reaction Mo(CH2CCH2)Cp(CO)2* → MoCp(CO)2* + CH2CCH2* on Mo(111) by optB88-vdW//rev-vdW-DF2 (remark: the same calculation in rev-vdW-DF2 missed its lab check) => activation barrier from the adsorbed reactant 0.69 eV